1. bare Ru(0001), surface Ru atom (bonded to 9 Ru, and to I of the adsorbate; level with the adsorbate-free surface's top heavy atom; one of 3 alike) beside reacted EtI (split into C2H5 (on Ru) and I (on Ru)), coverage 0.99 per nm²: PBEsol ΔSCF on r2SCAN+rVV10 geometries (remark: its lab check passed, but had no case like this; other products may be lower) Ru 3d5/2 XPS peak position on a Fermi-referenced binding-energy scale calibrated with one measured line 279.74 eV, XPS chemical shift of Ru 3d5/2 from the substrate component -0.26 eV
2. RuAl(110) (clean surface), surface Ru atom (bonded to 6 Al and 4 Ru, and to N of the adsorbate; level with the adsorbate-free surface's top heavy atom; one of 2 alike) beside reacted NF3 (split into N (on Al and Ru) and 3 × F (on Al and Ru)), adsorbed at an areal density of 1.00/nm²: RPBE ΔSCF on r2SCAN+rVV10 geometries (remark: its lab check passed, but had no case like this; its calibration, in a metal, may not carry over; other products may be lower) Ru 3d5/2 XPS peak position on a Fermi-referenced binding-energy scale calibrated with one measured line 279.32 eV